According to SCAN, monoclinic SnTiO3 (P21/m) has a hole mass (harmonic mean over directions) of 1.294 m_e.
At the LDA level, tetragonal ZrPbO4 (I-4m2) shows a hole mass (harmonic mean over directions) of 3.494 m_e.
At the r2SCAN+D3(BJ) level, rhombohedral MgGa2Te4 (R-3m) shows a hole mass (harmonic mean over directions) of 0.930 m_e.
According to HLE16, Y2VAsO8 (I-4m2) (remark: doubtful) has a hole mass (harmonic mean over directions) of 4.951 m_e.